Computed values

- Pca21-phase HfO$_{2}$ with tin on 6.25% of its cation sites and charge-uncompensated vacancies on 3.12% of its O sites, stress-free, Hf$_{30}$Sn$_{2}$O$_{62}$ SQS supercell, one configuration: LDA (remark: not checked against measurements) bulk modulus (Voigt–Reuss–Hill average) 206 GPa, shear modulus G (VRH) 107 GPa
- t-Hf$_{0.5}$Zr$_{0.5}$O$_{2}$:Gd (P42/nmc) with 12.5% Gd on the cation sublattice and 3.12% charge-compensating V_O on the O sublattice, stress-free, Hf$_{14}$Zr$_{14}$Gd$_{4}$O$_{62}$ SQS supercell, one configuration: r2SCAN+rVV10 (remark: not checked against measurements; the tetragonal cell is distorted, and is tetragonal only on average; nearer to cubic than to tetragonal) bulk modulus (Voigt–Reuss–Hill average) 217 GPa, shear modulus G (VRH) 81 GPa
- polar orthorhombic (Pca21) ZrO$_{2}$ with 6.25% Si on the cation sites, the dopants filling adjacent cation planes in turn, normal to the b axis, Zr$_{30}$Si$_{2}$O$_{64}$ cell at its equilibrium lattice parameters: LDA (remark: not checked against measurements) bulk modulus (Voigt–Reuss–Hill average) 208 GPa, shear modulus G (VRH) 92 GPa
- ZrO$_{2}$:Sn (6.25 cat%) in the monoclinic P21/c phase, stress-free, Zr$_{30}$Sn$_{2}$O$_{64}$ SQS supercell, one configuration: r2SCAN+rVV10 (remark: not checked against measurements) bulk modulus (Voigt–Reuss–Hill average) 164 GPa, shear modulus G (VRH) 88 GPa